DFT results

optB88-vdW on rev-vdW-DF2 geometries predicts that an ordered monolayer of the phosphonic acid C4H11O3P (R-PO(OH)2 → RPO3H* + ½ H2, R = butyl) on bare Al(111) substrate (surface density 3.63 molecules per nm², 1 in each cell) (remark: not checked against measurements; noisy by about 0.05 eV) has a Φ<sub>bare</sub> of 4.23 eV.